Computed values

When Ca₂ZrSiO₆ in P4/mmm, #123 (1/1 superlattice) is calculated with DFT-PBEsol, the average volume per atom is 11.6 Å³ per atom.

When Nb₄Pt intermetallic in R3̄m, #166 is calculated with DFT-r2SCAN, the average volume per atom is 17.3 Å³ per atom.